[optB88-vdW] ordered Hf₀.₂₅Zr₀.₂₅Ti₀.₅GeSi in C222, No. 21, +1.5% axial strain along [010] at fixed cross-section: calculated E_gap = 0.00 eV
[r²SCAN] ordered Cd₀.₅Hg₀.₅Se₀.₂₅Te₀.₇₅ in R3m, No. 160, biaxial ε∥ = +0.75%, (0001) plane: calculated E_gap = 0.00 eV
[HSE06@PBE] ordered Cd₀.₂₅Hg₀.₂₅Zn₀.₅S in P3m1, No. 156: calculated E_gap = 1.59 eV
[PBEsol] PbVO₂Se in P4/mmm, No. 123, in the PbZrO₂Se lattice: calculated E_gap = 0.00 eV
[WC] ordered MoReS₂.₅Se₁.₅ in Pm, No. 6, shear strain of +4.5% between the [010] and [001] directions: calculated E_gap = 0.00 eV
[GW (G0W0@PBEsol)] BaTiO2S in P4/mmm, on the lattice of PbTiO2S: calculated E_gap = 1.70 eV
[WC] ordered Al₀.₅Sc₀.₂₅In₀.₂₅N in P2/m, No. 10, +1.6% [001] uniaxial strain: calculated E_gap = 1.83 eV
[MS2] Ba₃Fe₂O₆ in I4/mmm, No. 139: calculated E_gap = 0.00 eV
[vdW-DF-cx] CoPt in Pm3̄m, No. 221: calculated E_gap = 0.00 eV; vs measured: CoPt (phase not stated): band gap 0 eV (metallic, no gap)
[HSE06@PBE] ordered InSe₀.₇₅S₀.₂₅ in P3m1, No. 156, +1% axial strain along [11̄00] at fixed cross-section: calculated E_gap = 0.94 eV
[PBEsol] Pb3ZrTi2O9 in Pmm2, +0.75% uniaxial strain along [100]: calculated E_gap = 2.02 eV
[PBEsol] AuSn₂ in Fm3̄m, No. 225: calculated E_gap = 0.00 eV; vs measured: AuSn2 (Pbca): band gap 0 eV (a metal, no gap)